Computed values

compound; symmetry; case; functional; remark; result
Co2Al5; C2/m; -; hybrid DFT (HSE06); -; theoretical band gap 0.00 eV
Sc2RhZn; P4/mmm; -; DFT (PBEsol); doubtful; resistivity from phonons at 300 K (in the basal plane) 16.32 μΩ cm
La2SeSPo; Cm; -; DFT (PBEsol); -; static dielectric constant 16.9
Sc2AsPSe6Te2; P1; -; DFT (PBEsol); -; "density 4.744 g/cm³; mean distance to the nearest neighbour 2.398 Å; lattice constant a 5.561 Å; lattice constant b 5.900 Å; lattice constant c 9.891 Å; mean distance from the Sc site to its 4 nearest neighbours 2.707 Å"
ordered ZnS0.5Se0.25Te0.25; I-4; -; DFT-LDA; -; formation energy -0.72 eV per atom
HfV2PtS8; C2/m; -; DFT (PBEsol); -; volume 18.7 Å³ per atom
In4SbBi3; P-43m; -; PET-OMat-S (machine-learned potential); -; volume 39.4 Å³ per atom
Al3BP3As; Pmm2; (001) plane strained biaxially by +0.5%; DFT (r2SCAN); -; "lattice constant a 3.726 Å; lattice constant b 7.552 Å; lattice constant c 5.316 Å; density 2.882 g/cm³; mean distance to the nearest neighbour 2.213 Å; shortest distance from B to its first shell of neighbours 2.017 Å"
InGeS3; C2/m; (001) plane strained biaxially by -1%; r²SCAN+D3(BJ); -; volume 22.5 Å³ per atom
VCo3Zn2; P4/mmm; -; DFT (r2SCAN); -; density of states within about 0.2 eV of the Fermi level 0.507 states/eV per atom
V8Pd; I4/mmm; under 4.5 GPa pressure; DFT (r2SCAN); -; "lattice constant a 8.826 Å; lattice constant c 3.026 Å; density 7.241 g/cm³; mean distance to the nearest neighbour 2.530 Å; shortest distance from Pd to its first shell of neighbours 2.625 Å; longest distance from Pd to its first shell of neighbours 3.026 Å"
MAX-phase Ti2GaN; -; with the lattice vectors of Ti2AlN; r²SCAN-L; -; density of states within about 0.2 eV of the Fermi level 0.420 states/eV per atom